Calculated properties

r2SCAN+rVV10 predicts that A15 PtNb3 (space group Pm-3n, no. 223) has an incompressibility of 222 GPa.

vdW-DF-cx gives In3Al3Ni2 (space group P2/m, no. 10) a mean density of states in a window of roughly ±0.4 eV centred on E_F of 0.387 states/eV per atom.

DFT (PBEsol) gives a neutral vacancy on the Si sublattice in Ge3Si (space group P-6m2, no. 187) (32-atom host supercell, Si-rich regime) a ΔE_f of 2.10 eV.

PBE+D3(BJ) predicts that an isolated sheet of VHfS4 (space group P2/m, no. 10) (layer number N = 1) has an avg. NN distance r_NN of 2.424 Å, a thickness between the outermost atoms of 2.985 Å, a cell parameter a of 3.423 Å and a b-axis lattice constant of 5.943 Å.